crystal; case; theory; remark; initial-state C 1s binding-energy shift from the perfect crystal (one atom 3.3 Å from the defect's centre) [eV]; initial-state Si 2p binding-energy shift from the perfect crystal (mean over 2 atoms 3.6 Å from the defect's centre, the lower in value of 2 sorts there) [eV]; initial-state Si 2p binding-energy shift from the perfect crystal (one atom 3.6 Å from the defect's centre, the higher in value of 2 sorts there) [eV]; initial-state C 1s binding-energy shift from the perfect crystal (mean over 2 atoms 3.7 Å from the defect's centre) [eV]; initial-state Si 2p binding-energy shift from the perfect crystal (mean over 2 atoms 4.9 Å from the defect's centre) [eV]
4H-silicon carbide; pair made of Si-site Ti and C-site F, 4H structure, charge state +1, at the carbon site coordinated by 4 Si at 1.88 to 1.90 Å and the silicon site coordinated by 4 C at 1.88 to 1.89 Å; r2SCAN; such values missed their lab check; 0.34; 0.30; 0.49; 0.68; 0.59